First-principles data

We ran r²SCAN+rVV10 with HSE06 band edges on a Ca₄Sb₂O (001)/MgCN₂ (011̄2) stack and found that its band offset VBM(Ca₄Sb₂O) − VBM(MgCN₂) is 2.94 eV and its band offset CBM(Ca₄Sb₂O) − CBM(MgCN₂) is -0.723 eV.
When Fm-3m KCl(100) on I-42d CuAlTe2(001), fit 3 is calculated with r²SCAN+rVV10 with HSE06 band edges, the band offset VBM(KCl) − VBM(CuAlTe₂) is -1.25 eV and the band offset CBM(KCl) − CBM(CuAlTe₂) is 3.23 eV.
We ran r²SCAN+rVV10 with HSE06 band edges on P63mc AlN(10-10) on Pca21 HfO2(100) and found that its band offset VBM(AlN) − VBM(HfO₂) is 1.80 eV and its band offset CBM(AlN) − CBM(HfO₂) is 1.41 eV.
When Fm-3m KI(100) on P63/mmc K3As(0001) is calculated with r²SCAN+rVV10 with HSE06 band edges, the band offset VBM(KI) − VBM(K₃As) is -3.03 eV and the band offset CBM(KI) − CBM(K₃As) is 0.947 eV.
When a RbAlF₄ (100)/ThSiO₄ (110) stack is calculated with r²SCAN+rVV10 with HSE06 band edges, the band offset VBM(RbAlF₄) − VBM(ThSiO₄) is -2.30 eV and the band offset CBM(RbAlF₄) − CBM(ThSiO₄) is 0.558 eV.
We ran r²SCAN+rVV10 with HSE06 band edges on a SnSe (100) [Pnma]/cubic CuI (110) stack and found that its band offset VBM(SnSe) − VBM(CuI) is 0.0379 eV and its band offset CBM(SnSe) − CBM(CuI) is -1.54 eV.
When Pm-3m KZnF3(100) on P63/mmc MoS2(0001) is calculated with r²SCAN+rVV10 with HSE06 band edges, the band offset VBM(KZnF₃) − VBM(MoS₂) is -2.18 eV and the band offset CBM(KZnF₃) − CBM(MoS₂) is 2.76 eV.
When a PbS (100)/CsF (100) stack is calculated with r²SCAN+rVV10 with HSE06 band edges, the band offset VBM(PbS) − VBM(CsF) is 3.99 eV and the band offset CBM(PbS) − CBM(CsF) is -2.91 eV.
When P63/mmc InGaO3(0001) on Pnma LaYO3(110) is calculated with r²SCAN+rVV10 with HSE06 band edges, the band offset VBM(InGaO₃) − VBM(LaYO₃) is -1.09 eV and the band offset CBM(InGaO₃) − CBM(LaYO₃) is -4.15 eV.
We ran r²SCAN+rVV10 with HSE06 band edges on a tetragonal GeO₂ (100)/Si (100) stack and found that its band offset VBM(GeO₂) − VBM(Si) is -3.23 eV and its band offset CBM(GeO₂) − CBM(Si) is -0.600 eV.
We ran r²SCAN+rVV10 with HSE06 band edges on F-43m CdS(100) on Pbam PbZrO3(001) and found that its band offset VBM(CdS) − VBM(PbZrO₃) is -0.423 eV and its band offset CBM(CdS) − CBM(PbZrO₃) is -1.85 eV.
We ran r²SCAN+rVV10 with HSE06 band edges on a CaSe (100)/Ba₃MgNb₂O₉ (011̄1) stack and found that its band offset VBM(CaSe) − VBM(Ba₃MgNb₂O₉) is 3.03 eV and its band offset CBM(CaSe) − CBM(Ba₃MgNb₂O₉) is 1.62 eV.